[PET-OMat-S (machine-learned potential)] Cl2 Ni1 (space group P63mc, hexagonal), Te_Cl center (site 2 of 2), 1 in 16 (remark: doubtful: it includes the strain energy of another functional's geometry): substitution energy E_sub = 1.8 eV
[TM] Ag7 Cu2 (space group P-3m1, trigonal), Pt_Ag center (site 2 of 4), 1 in 28 (remark: doubtful: it includes the strain energy of another functional's geometry): substitution energy E_sub = -0.3 eV